Calculations on AuCuSn₂ intermetallic (space group #58) with MACE-MPA-0 (machine-learned potential) (remark: without LO-TO splitting) yield a top optical phonon of 189 cm-1. With MACE-MPA-0 (machine-learned potential), we obtain for Mn₂IrAu intermetallic (space group #123) (remark: not the ground state; without LO-TO splitting) a top optical phonon of 237 cm-1. With MACE-MPA-0 (machine-learned potential), we obtain for chromium manganese telluride (CrMnTe₂) (space group #160) (remark: without LO-TO splitting) a top optical phonon of 198 cm-1. Calculations on CoCu (space group C2/m) with MEAM (force field) (remark: without LO-TO splitting) yield a top optical phonon of 262 cm-1. With PET-OMat-S (machine-learned potential), we obtain for MoPtNi (space group Imm2) (remark: without LO-TO splitting) a top optical phonon of 214 cm-1. Calculations on hafnium titanium silicide (HfTiSi₄) (space group #22) with PET-OMat-S (machine-learned potential) (remark: without LO-TO splitting) yield a top optical phonon of 384 cm-1. With PET-OMat-S (machine-learned potential), we obtain for LiMgPdHg intermetallic (space group #216) (remark: without LO-TO splitting) a top optical phonon of 322 cm-1. With MACE-MPA-0+D3(BJ) (machine-learned potential), we obtain for Cu3In2AlO6 (space group C2/m) (remark: without LO-TO splitting) a top optical phonon of 701 cm-1.